First-principles data

1. N in place of O at the 180° domain wall on (010) in polar orthorhombic (Pca21) Hf0.5Zr0.5O2, with the tetragonal pattern kept and the polar layers in register, cations ordered in planes that alternate along c, charge -1, defect at (0.25, 0.25, 0.25) of the non-polar parent's cell, 4-fold O site, one defect per 53 Å² of wall, wall moving with oxygen staying in its cation tetrahedron: r2SCAN on r2SCAN+rVV10 geometries (remark: not checked against measurements; uncorrected for its images' field, which can attract the wall) migration barrier for the domain-wall step through the defect, easier direction 0.117 eV, harder-direction activation barrier for a domain-wall step across the defect 0.330 eV, overall DW propagation barrier across the defect site (easier direction) 0.358 eV, overall migration barrier of the domain wall past the defect in the harder direction 0.367 eV
2. Fe_Al substitutional defect at the 180° DW on (11-20) in wz-AlN, armchair domain wall, defect charge 0, wall area per defect 107 Å², moving as a flat plane: r2SCAN on r2SCAN+rVV10 geometries (remark: not checked against measurements) migration barrier for the domain-wall step through the defect, easier direction 1.970 eV, harder-direction activation barrier for a domain-wall step across the defect 1.970 eV, overall DW propagation barrier across the defect site (easier direction) 2.135 eV, overall migration barrier of the domain wall past the defect in the harder direction 2.135 eV, barrier to domain-wall motion in the defect-free reference, same wall area 2.048 eV
3. nitrogen vacancy located in the (21-30) 180° domain wall of wurtzite-structure AlN, IDB* with kinks 2.5 u.c. apart, migration step = shift of the existing kinks, q = +1, A_wall = 123 Å² per defect: HSE06 on r2SCAN+rVV10 geometries (remark: not checked against measurements; uncorrected for its images' field, which can attract the wall) migration barrier for the domain-wall step through the defect, easier direction 0.889 eV, harder-direction activation barrier for a domain-wall step across the defect 0.892 eV, overall DW propagation barrier across the defect site (easier direction) 1.719 eV, overall migration barrier of the domain wall past the defect in the harder direction 1.719 eV
4. O vacancy at the 180° domain boundary on the (010) plane in polar Pca2₁ HfO2, with the tetragonal pattern reversed and the polar layers in register, which is locally Pbca, charge +2, defect at (0.25, 0.25, 0.25) of the non-polar parent's cell, 4-fold O site, one defect per 53 Å² of wall, wall moving with oxygen staying in its cation tetrahedron: r2SCAN on r2SCAN+rVV10 geometries (remark: not checked against measurements; a lower path may be missing; a lower form on the path isn't counted; a well on the path isn't counted; uncorrected for its images' field, which can attract the wall) migration barrier for the domain-wall step through the defect, easier direction 1.440 eV, harder-direction activation barrier for a domain-wall step across the defect 1.469 eV
5. Zn-for-Li substitution at a (11-20)-plane 180° domain wall in the R3c phase of LiNbO3, for the Y wall, with a charge-+1 defect at (0.25, 0.25, 0.25) in rhombohedral coordinates of the non-polar parent and a wall defect density of 1 per 82 Å²: r2SCAN on r2SCAN+rVV10 geometries (remark: not checked against measurements; uncorrected for its images' field, which can attract the wall) migration barrier for the domain-wall step through the defect, easier direction 0.220 eV, harder-direction activation barrier for a domain-wall step across the defect 0.242 eV, overall DW propagation barrier across the defect site (easier direction) 0.273 eV, overall migration barrier of the domain wall past the defect in the harder direction 0.279 eV
6. Zr in place of Ti at the 180° domain wall on (110) in tetragonal PbTiO3, with a and b clamped to SrTiO3, charge 0, defect at (0.5, 0.5, 0.5) of the non-polar parent's cell, one defect per 91 Å² of wall: HSE06 on r2SCAN+rVV10 geometries (remark: not checked against measurements; may not be converged with the cell's length) migration barrier for the domain-wall step through the defect, easier direction 0.152 eV, harder-direction activation barrier for a domain-wall step across the defect 0.153 eV, overall DW propagation barrier across the defect site (easier direction) 0.537 eV, overall migration barrier of the domain wall past the defect in the harder direction 0.537 eV, barrier to domain-wall motion in the defect-free reference, same wall area 0.432 eV
7. (Sc_Al, O_N) defect pair at the 180° domain wall parallel to (21-30) in hexagonal wurtzite AlN, kinked IDB*, kink spacing 2½ cells, migrating by kink motion, charge state +1, defect at fractional coordinates (0.333, 0.667, 0) and (0.333, 0.667, 0.5) of the nonpolar parent cell, one defect per 82 Å² of wall: r2SCAN on r2SCAN+rVV10 geometries (remark: not checked against measurements; uncorrected for its images' field, which can attract the wall) migration barrier for the domain-wall step through the defect, easier direction 0.629 eV, harder-direction activation barrier for a domain-wall step across the defect 0.771 eV, overall DW propagation barrier across the defect site (easier direction) 1.233 eV, overall migration barrier of the domain wall past the defect in the harder direction 1.541 eV
8. C in place of N at the 180° domain wall on (21-30) in wurtzite AlN, an IDB* with a kink every 2½ cells, whose step moves those kinks, at -2% biaxial strain across the polar axis, charge -1, one defect per 81 Å² of wall: PBEsol on r2SCAN+rVV10 geometries (remark: not checked against measurements; uncorrected for its images' field, which can attract the wall) migration barrier for the domain-wall step through the defect, easier direction 1.019 eV, harder-direction activation barrier for a domain-wall step across the defect 1.021 eV, overall DW propagation barrier across the defect site (easier direction) 1.280 eV, overall migration barrier of the domain wall past the defect in the harder direction 1.288 eV